First-principles data

Within r2SCAN meta-GGA, a Zn atom (bonded to 4 O at 1.90 to 2.00 Å) in amorphous Ga-Zn oxide (Ga:Zn = 1:5) (defect-free, quenched sample 7) (remark: such values missed their lab check; a learned potential made the glass) is found to have an electric quadrupole interaction constant C_Q(⁶⁷Zn) of -11.5 MHz and a quadrupolar asymmetry of 0.86. A Zn atom (bonded to 4 O; 3.47 Å from the defect) (the higher in coupling of 2 such) at an O vacancy holding one H (charge -1; as H on metal; the missing O was bonded to 2 Ga and 1 Zn; nearest metals Ga at 1.2 Å, Ga at 1.8 Å, Zn at 2.1 Å, Ga at 3.4 Å and Ga at 3.7 Å) in amorphous GaZnO_x (Ga/Zn = 1/1) was studied in LAK on r2SCAN geometries (remark: such values missed their lab check; a learned potential made the glass; metals trap two of the electrons), where its electric quadrupole interaction constant C_Q(⁶⁷Zn) equals 14.1 MHz. A Zn atom (bonded to 4 O; 3.22 Å from the defect) at an O vacancy with one H 2.6 Å away (charge +1; as H on metal; the missing O was bonded to 1 In and 3 Zn; the metals nearest to the vacant site are Zn at 2.4 Å, Zn at 2.6 Å, Zn at 2.7 Å, In at 2.9 Å and Zn at 3.1 Å) in amorphous In-Zn oxide (In:Zn = 1:5) was studied in HSE06 on r2SCAN geometries (remark: such values missed their lab check; a learned potential made the glass; includes a lasting rearrangement of the glass), where its electric quadrupole interaction constant C_Q(⁶⁷Zn) equals -12.0 MHz. A Zn atom (bonded to 4 O at 1.93 to 2.04 Å) in amorphous oxide with a metal composition of In:Ga:Zn = 2:1:3 (defect-free, quenched sample 6) was studied in r2SCAN meta-GGA (remark: such values missed their lab check; a learned potential made the glass; the sign means little, as η is near 1), where its electric quadrupole interaction constant C_Q(⁶⁷Zn) equals 25.3 MHz and its quadrupolar asymmetry equals 0.94. A Zn atom (bonded to 4 O; 3.48 Å from the defect) at an O vacancy holding one H (charge -1; as H on metal; the missing O was bonded to 3 Ga; nearest metals Ga at 1.2 Å, Ga at 1.8 Å, Ga at 2.8 Å, Ga at 2.9 Å and Zn at 3.5 Å) in amorphous GaZnO_x (Ga/Zn = 2/1) was studied in r2SCAN meta-GGA (remark: such values missed their lab check; a learned potential made the glass; metals trap two of the electrons), where its electric quadrupole interaction constant C_Q(⁶⁷Zn) equals 24.0 MHz and its quadrupolar asymmetry equals 0.80. Within HSE06 on r2SCAN geometries, a Zn atom (bonded to 4 O; 2.37 Å from the defect) at interstitial H (charge -1; as H on metal; nearest metals Zn at 1.6 Å, In at 1.8 Å, Zn at 2.4 Å, Zn at 2.9 Å and Zn at 3.1 Å) in amorphous InZnO_x (In/Zn = 1/2) (remark: such values missed their lab check; a learned potential made the glass; usually not the lowest form at this charge) is found to have an electric quadrupole interaction constant C_Q(⁶⁷Zn) of 16.8 MHz. Within HSE06 on r2SCAN geometries, a Zn atom (neighbours O at 1.90, 1.92, 2.00 and 2.13 Å; nearest metal Zn at 2.78 Å; 2.34 Å from the defect) at an O vacancy (charge +2; the missing O was bonded to 1 Ga and 2 Zn; nearest metals Zn at 2.3 Å, Zn at 2.4 Å, Ga at 2.5 Å, Zn at 2.9 Å and Ga at 3.0 Å) in amorphous oxide with a metal composition of In:Ga:Zn = 1:3:6 (remark: such values missed their lab check; a learned potential made the glass; the sign means little, as η is near 1) is found to have an electric quadrupole interaction constant C_Q(⁶⁷Zn) of -29.5 MHz and a quadrupolar asymmetry of 0.95. A Zn atom (with a share of the trapped electrons; neighbours O at 1.96, 1.99 and 2.07 Å; nearest metal Ga at 2.55 Å; 1.65 Å from the defect) at an O vacancy (charge 0; the missing O was bonded to 1 Ga and 3 Zn; nearest metals Ga at 1.4 Å, Zn at 1.6 Å, Zn at 2.2 Å, Zn at 2.3 Å and Zn at 3.2 Å) in amorphous GaZnO_x (Ga/Zn = 1/2) was studied in HSE06 on r2SCAN geometries (remark: such values missed their lab check; a learned potential made the glass), where its electric quadrupole interaction constant C_Q(⁶⁷Zn) equals 10.1 MHz and its quadrupolar asymmetry equals 0.54. Within r2SCAN meta-GGA, a Zn atom (neighbours O at 2.00, 2.01, 2.13 and 2.32 Å; H at 1.74 Å; nearest metal In at 3.11 Å; 1.74 Å from the defect) at an O vacancy with one H 3.3 Å away (charge -1; as H on metal; the missing O was bonded to 3 In and 1 Zn; the metals nearest to the vacant site are In at 1.8 Å, In at 1.9 Å, In at 2.0 Å, In at 3.4 Å and In at 3.5 Å) in amorphous InZnO_x (In/Zn = 2/1) (remark: such values missed their lab check; a learned potential made the glass; metals trap two of the electrons, and in HSE06 such forms are almost never as stable as charge +1) is found to have an electric quadrupole interaction constant C_Q(⁶⁷Zn) of 12.2 MHz and a quadrupolar asymmetry of 0.53. Within LAK on r2SCAN geometries, a Zn atom (bonded to 4 O; 3.67 Å from the defect) at interstitial H (charge -1; as a hydroxyl; nearest metals Zn at 2.3 Å, Zn at 2.4 Å, Zn at 2.5 Å, Zn at 2.5 Å and Zn at 2.5 Å) in amorphous InZnO_x (In/Zn = 1/3) (remark: such values missed their lab check; a learned potential made the glass; it may ionize in a larger cell; metals trap two of the electrons, and in HSE06 such forms are almost never as stable as charge +1) is found to have an electric quadrupole interaction constant C_Q(⁶⁷Zn) of 18.1 MHz. Within HSE06 on r2SCAN geometries, a Zn atom (bonded to 4 O; 3.65 Å from the defect) at an O vacancy (charge +2; the missing O was bonded to 2 In and 1 Ga; nearest metals In at 1.4 Å, In at 2.5 Å, Zn at 2.9 Å, Ga at 3.0 Å and Zn at 3.3 Å) in amorphous In-Ga-Zn oxide (In:Ga:Zn = 5:1:3) (remark: such values missed their lab check; a learned potential made the glass; includes a lasting rearrangement of the glass) is found to have an electric quadrupole interaction constant C_Q(⁶⁷Zn) of 24.1 MHz. Within LAK on r2SCAN geometries, a Zn atom (with a share of the trapped electrons; neighbours O at 1.93, 1.98 and 2.05 Å; nearest metal In at 2.63 Å; 2.48 Å from the defect) at interstitial H (charge -1; as a hydroxyl; nearest metals Zn at 2.5 Å, Zn at 2.5 Å, In at 2.6 Å, In at 2.9 Å and In at 3.1 Å) in amorphous InZnO_x (In/Zn = 1/1) (remark: such values missed their lab check; a learned potential made the glass; it may ionize in a larger cell; metals trap two of the electrons, and in HSE06 such forms are almost never as stable as charge +1; includes a lasting rearrangement of the glass) is found to have an electric quadrupole interaction constant C_Q(⁶⁷Zn) of -11.9 MHz and a quadrupolar asymmetry of 0.86.